Simulation summary

[PET-OMat-S (machine-learned potential)] PdCo3GeSi3 (R3, No. 146): formation energy = -0.4 eV per atom
[SevenNet-0 (machine-learned potential)] WMoIr2Co4 (Amm2, No. 38): formation energy = -0.2 eV per atom
[RPA@r2SCAN] Zn2NiO3 (P-3m1, No. 164) (remark: doubtful: it includes the strain energy of another functional's geometry): formation energy = -1.5 eV per atom
[SCAN] MgAuBi (P63/mmc, No. 194): formation energy = -0.1 eV per atom
[RPA@r2SCAN] Nb2TaMo (Fm-3m, No. 225) (remark: doubtful: it includes the strain energy of another functional's geometry): formation energy = 0.0 eV per atom
[HSE06] Co2IrNi3Ga2 (P-4m2) (remark: doubtful: it includes the strain energy of another functional's geometry): formation energy = -0.3 eV per atom
[RPA@r2SCAN] YCoZn4 (F-43m, No. 216): formation energy = -0.2 eV per atom
[PET-OMat-S (machine-learned potential)] Fe2Ir5Ni2Si (P4/mmm, No. 123): formation energy = -0.1 eV per atom
[BEEF-vdW] Ti4CdC3 (P63/mmc) (remark: doubtful: it includes the strain energy of another functional's geometry): formation energy = -0.7 eV per atom
[HSE06] CaCoNiGa2 (P42/mmc, No. 131) (remark: doubtful: it includes the strain energy of another functional's geometry): formation energy = -0.2 eV per atom
[mBEEF] ScPdNS (P4/mmm): formation energy = -0.8 eV per atom
[RPA@r2SCAN] Zr2IrNi3 (R-3m, No. 166): formation energy = -0.6 eV per atom
[HSE06] Al3B3As4Sb2 (P3m1, No. 156) (remark: doubtful: it includes the strain energy of another functional's geometry): formation energy = 0.0 eV per atom
[SevenNet-0 (machine-learned potential)] Hg2ZnSe2Te (I-4m2): formation energy = -0.3 eV per atom
[AM05] Zn5In2O8 (I-4m2, No. 119) (remark: doubtful: it includes the strain energy of another functional's geometry): formation energy = -1.4 eV per atom
[PET-OMat-S (machine-learned potential)] zinc titanium nitride (P3m1, No. 156): formation energy = -0.8 eV per atom
[PET-OMAD-S+D3(BJ) (machine-learned potential)] Al2GaTe3 (C2/m, No. 12): formation energy = -0.2 eV per atom
[MACE-MPA-0 (machine-learned potential)] Y2Si2S7 (C2/m): formation energy = -1.2 eV per atom
[r2SCAN+SOC] Sr2PtAg (R3m, No. 160) (remark: doubtful: it includes the strain energy of another functional's geometry): formation energy = -0.5 eV per atom
[r2SCAN] Mn5B2Si (I4/mcm, No. 140) (remark: doubtful: it includes the strain energy of another functional's geometry): formation energy = -0.3 eV per atom
[r2SCAN] Hg4SSe2Te (P4mm, No. 99): formation energy = -0.1 eV per atom
[HSE06] Cu2Cr3SbS8 (R-3m, No. 166): formation energy = -0.8 eV per atom
[r2SCAN] Zr2PtNiSi2 (R3m): formation energy = -1.0 eV per atom
[LDA] W2RuNi2Si4 (P3m1, No. 156): formation energy = -0.1 eV per atom
[RPA@r2SCAN] RhNiAl2 (Pmma, No. 51): formation energy = -0.8 eV per atom
[PET-OMat-S (machine-learned potential)] CaTlInPbCl6 (R3): formation energy = -1.6 eV per atom
[optB88-vdW] LaNiSb2 (P4/nmm, No. 129) (remark: doubtful: it includes the strain energy of another functional's geometry): formation energy = -0.7 eV per atom
[AM05] Ca3RhO6 (Fm-3m, No. 225): formation energy = -1.8 eV per atom
[PET-MAD-S 1.6 (machine-learned potential)] La3RhCd3Sn2 (P-62m, No. 189): formation energy = -0.7 eV per atom
[BLYP] Si2BGe (C2/m, No. 12) (remark: doubtful: a label or description may not fit the structure that was computed): formation energy = 0.9 eV per atom
[r2SCAN] W3Zn3O8 (R-3m, No. 166): formation energy = -1.6 eV per atom
[BEEF-vdW] LaScSi (I4/mmm, No. 139): formation energy = -0.6 eV per atom